{"compound": "Ba2Lu2O5", "space_group": "Ima2", "method": "MACE-MPA-0 (machine-learned potential)", "formation energy from the elements [eV per atom]": -3.29}
{"compound": "S8TaV2W", "space_group": "Pmm2, No. 25", "system": "+1.6% biaxial strain in the (010) plane", "method": "TM", "density of states within about 0.4 eV of the Fermi energy [states/eV per atom]": 0.416, "degree of spin polarisation around EF [%]": -15.26, "largest local magnetic moment (spin contribution) [μB]": 1.140}